DFT results

Compound & System & Theory & Result \\
\hline
a 2-atom Pd cluster on W(110), with half a layer of O in threefold hollows (2×1) & lowest flat-lying form & r²SCAN+rVV10 & shortest Pd-Pd distance within the cluster 2.85 Å; shortest distance to a surface W atom 2.58 Å; net Bader charge on the cluster -0.58 e; net Hirshfeld spin moment on the cluster 0.0 μB; adhesion energy against the free cluster frozen in this shape (positive if bound) 7.45 eV \\
cluster of 3 Pd atoms on α-cristobalite SiO2(101) with 4.9 surface F per nm² & lowest heaped or upright form & r²SCAN+rVV10 & shortest Pd-Pd distance within the cluster 2.44 Å; shortest distance to a surface O atom 2.35 Å; net Bader charge on the cluster 0.06 e; net Hirshfeld spin moment on the cluster 2.1 μB; adhesion energy against the free cluster frozen in this shape (positive if bound) 0.91 eV \\
Pd_n cluster (n = 3) on a clean wurtzite ZnO(10-10) slab & lowest flat-lying form & r²SCAN+rVV10 & shortest Pd-Pd distance within the cluster 2.57 Å; shortest distance to a surface O atom 2.12 Å; net Bader charge on the cluster 0.18 e; net Hirshfeld spin moment on the cluster 1.8 μB; adhesion energy against the free cluster frozen in this shape (positive if bound) 4.55 eV \\